Computed values

Q: What does r²SCAN give for the orthorhombic Ba$_3$WN$_4$(021) surface [Pbca, No. 61]?
A: The IP is 2.57 eV.

Q: What does HSE06 give for scheelite-type LiBiF$_4$?
A: The calculated minimum direct energy gap is 6.54 eV.